Calculated properties

formula & space group & functional & remark & result \\
\hline
Ta$_5$N$_6$(0001)/ScAlO$_3$(110) interface & - & r2SCAN+rVV10 with HSE06 band edges & this method failed a lab check: a barrier's change between two metals on one substrate & electron barrier 3.01 eV; hole barrier 3.53 eV \\
CuAlS$_2$(110)/tetragonal ZrO$_2$(100) interface & - & r2SCAN+rVV10 & - & work of separation 1.67 J/m²; shortest distance across 1.82 Å; interface dipole 2.94 eV \\
Ni$_2$Ge(101)/SnO$_2$(110) interface & - & r2SCAN+rVV10 & this method failed a lab check: work of separation & work of separation 1.41 J/m² \\
In$_x$Ga$_{1-x}$As (x = 0.3125)/In$_{0.4375}$Al$_{0.5625}$As$_{0.5}$P$_{0.5}$ interface, pseudomorphic on In$_{0.25}$Ga$_{0.75}$As(001) & - & HSE06 + spin-orbit coupling & - & electron barrier from the first layer into the second 0.607 eV; hole barrier from the first layer into the second 0.537 eV; computed first layer's gap 0.809 eV; computed second layer's gap 1.95 eV \\
CaO(100)/Ca$_4$P$_2$O(001) interface & - & r2SCAN+rVV10 with HSE06 band edges & - & valence offset (film less substrate) -2.14 eV; conduction offset (film less substrate) 1.13 eV \\
Fm-3m KF(100) on Fm-3m PbTe(100) & - & r2SCAN+rVV10 with HSE06 band edges & - & valence offset (film less substrate) -4.28 eV; conduction offset (film less substrate) 3.73 eV \\
Ba$_3$ThN$_2$Br & R3m, No. 160 & r2SCAN+rVV10 & - & density 6.23 g/cm³; energy above competing phases 213 meV/atom; cohesive energy 4.63 eV/atom; states at Fermi level 0.13 per eV per atom \\
In$_{0.5625}$Al$_{0.0625}$Ga$_{0.375}$As/In$_x$Al$_{1-x}$As (x = 0.4375) interface, pseudomorphic on InP(001) & - & HSE06 + spin-orbit coupling & - & electron barrier from the first layer into the second 0.575 eV; hole barrier from the first layer into the second 0.261 eV; computed first layer's gap 0.691 eV; computed second layer's gap 1.53 eV \\
NaI(100)/CaCd$_2$Sb$_2$(10$\bar{1}$1) interface & - & r2SCAN+rVV10 with HSE06 band edges & - & valence offset (film less substrate) -2.87 eV; conduction offset (film less substrate) 1.02 eV \\
LaGa$_2$(10$\bar{1}$2)/LiH(100) interface & - & r2SCAN+rVV10 & - & shortest distance across 2.60 Å; interface dipole 0.506 eV \\
bilayer with WSSe on top of PtSeS & - & r2SCAN+rVV10 with HSE06 band edges & - & electron barrier from the lower sheet into the upper 1.19 eV \\
β-(Al$_x$Ga$_{1-x}$)$_2$O$_3$ (x = 0.125)/β-Al$_{1.25}$In$_{0.5}$Ga$_{0.25}$O$_3$ interface, pseudomorphic on β-Al$_{0.25}$Ga$_{1.75}$O$_3$($\bar{2}$01) & - & a dielectric-dependent hybrid + spin-orbit coupling & this method failed a lab check: barrier for holes & hole barrier from the first layer into the second -0.144 eV \\
Tl(0001) on a ScPO$_4$(100) substrate & - & r2SCAN+rVV10 & - & spacing 2.41 Å \\
Pm-3m FeRh(110) on F-43m SiC(110) & - & r2SCAN+rVV10 & this method failed a lab check: work of separation & work of separation 4.01 J/m² \\
Sr$_2$TiO$_4$(001)/LiF(100) interface & - & r2SCAN+rVV10 with HSE06 band edges & - & valence offset (film less substrate) 3.60 eV; conduction offset (film less substrate) -4.71 eV \\
Li(110)/V(110) interface & - & r2SCAN+rVV10 & - & work of separation 2.16 J/m²; shortest distance across 2.87 Å; contact potential -1.66 eV \\